Computed values

PET-OMat-S+D3(BJ) (machine-learned potential) run on Ba2CaCdTi2Se8 [Pm] (remark: doubtful: the cell and its end members may not have kept one structure) finished: energy of mixing from BaCdTiSe4 and BaCaTiSe4 in the P21/m structure = 14.14 meV/atom